At the BEEF-vdW level, a (110)-oriented surface of Pd$_8$SnSb$_2$ in #12 (7.8 Å film) (remark: doubtful: it includes the strain energy of another functional's geometry) shows an E$_{surf}$ of 1.14 J m-2.

At the DFT-LDA level, a (001)-oriented surface of ScRu$_4$Sn$_6$ in #121 (14.6 Å film) (remark: doubtful: it includes the strain energy of another functional's geometry) shows an E$_{surf}$ of 1.75 J m-2.

According to HSE, a (010)-oriented surface of BaPtBi$_3$ in #31 (13.1 Å film) (remark: doubtful: it includes the strain energy of another functional's geometry) has an E$_{surf}$ of 0.28 J m-2.

According to r²SCAN, a (10-10)-oriented surface of V$_5$Cr in #194 (8.5 Å film) has an E$_{surf}$ of 2.76 J m-2.